r2SCAN predicts that NaTiO2 (sodium titanium oxide) (space group P6_3/mmc) has an energy width ΔE of the transparent range above the lowest plasmon resonance of 3.02 eV, an energy width of the hyperbolic regime of 0.85 eV, a C* value in CIELAB colour space of 32, a color coordinate L* of 31, a redness (a*) of 32 and a b* of -3.
r²SCAN, from the Fermi surface gives AuBe2 intermetallic (space group Fd-3m) a mean intraband plasma frequency of 6.24 eV.